{"formula": "tantalum aluminum carbide Ta2AlC", "sg": "No. 194", "case": "vacancy-assisted vanadium migration, substitutional on the Al site, paired with V_Al", "xc": "RPBE on r²SCAN geometries", "magnetic moment of V in the lowest-energy state [μ_B]": 0}
{"formula": "nickel silicide NiSi", "sg": "No. 62", "case": "interstitial vanadium diffusion, b is the shortest and c the longest lattice vector", "xc": "PBEsol on r²SCAN geometries", "magnetic moment of V at the transition state [μ_B]": 0.08}